DFT results

- HgAl2F6 (space group Fd-3m): a fit to the RPA's screening (on r²SCAN's bands) inverse screening length μ 1.35 Å⁻¹